[GGA-PBEsol] tungsten adatom on silver (110) (remark: the same calculation in r2SCAN+rVV10 missed its lab check on barriers; the adatom is metastable, as it's lower once it enters or rearranges the surface): surface migration energy by the hopping mechanism, second easiest direction = 1.613 eV, Ea for exchange with a surface atom = 0.096 eV